Computed values

zinc-blende GaAs (F-43m), P on Ga's site, charge +1, spin 1/2, about C3v symmetry, nucleus: As with 4 Ga at 2.45 to 2.46 Å, 3.99 Å from the atom with the most spin, mean of 6 alike
functional: PBEsol on HSE06 geometries
arsenic-75 quadrupolar coupling constant C_Q: 9.15 MHz
net spin within the atom's Voronoi cell: 0.013 electrons

O-vacancy defect in a sandwich of Pt(111), amorphous Al₂O₃ and Pt(111), site coordinated to 2 Al and 1 Pt, 2.2 Å from the electrode's surface plane at interface 2, 9.9×10¹³ cm⁻²
functional: LAK
remark: one site in one model; run without spin
electrons donated by the defect to the electrode (Bader): 1.17